| compound | symmetry | functional | result |
|---|---|---|---|
| Ta4Ir5P5 | I-4, no. 82 | HSE06 | lattice parameter a 9.171 Å; c-axis lattice parameter 5.877 Å; ρ_calc 12.36 g/cc; average nearest-neighbor distance ⟨d_NN⟩ 2.477 Å; shortest P–neighbor distance in the first coordination shell 2.456 Å; distance from P to its farthest first-shell neighbor 2.988 Å |
| tantalum disulfide | Pa-3, no. 205 | r2SCAN+rVV10 | density of states N(E) averaged over approximately E_F ± 0.4 eV 0.815 states/eV per atom |
| Sc3CuPt | P2/m, no. 10 | SCAN | density of states N(E) averaged over approximately E_F ± 0.2 eV 0.776 states/eV per atom |
| Hf2CrSi6 | C222 | r²SCAN | ρ_calc 7.297 g/cc; average nearest-neighbor distance ⟨d_NN⟩ 2.530 Å; lattice parameter a 4.731 Å; unit-cell parameter b 8.440 Å; c-axis lattice parameter 6.582 Å; average of the 10 shortest interatomic distances from the Hf site 2.731 Å |